DFT results

We ran PBEsol ΔSCF on r²SCAN+rVV10 geometries on an N atom (in C10H25HfN2O; bonded to 2 C and Hf; one of 2 alike) of the adsorbed product of the step O-Hf(NEtMe)3* + tBuOH → O-Hf(NEtMe)2(OtBu)* + HNEtMe (earlier: Hf(NEtMe)4 binds at O-H and loses NEtMe as HNEtMe) on α-cristobalite SiO2(101) with 4.9 Q³ silanols/nm² (surface concentration Γ = 0.61 nm⁻²) (remark: not checked against measurements; the product may have lower forms) and found that its core-level N 1s binding-energy shift (relative to N bonded to 2 C and Hf in gaseous Hf(NEtMe)4) is -0.15 eV.
We ran HSE06 ΔSCF on r²SCAN geometries on interstitial Al in wurtzite AlN [P63mc] (charge +3, atom: N with 5 Al at 1.87 to 2.15 Å, 2.1 Å from the defect) (remark: such values missed their lab check) and found that its core-level N 1s binding-energy shift (relative to the perfect crystal) is 2.32 eV.